DFT results

GFN1-xTB (tight binding) run on CGe3Si4 [P3m1] (remark: doubtful: the cell and its end members may not have kept one structure) finished: mixing enthalpy with respect to P63mc SiC and P63mc SiGe = 171.2 meV per atom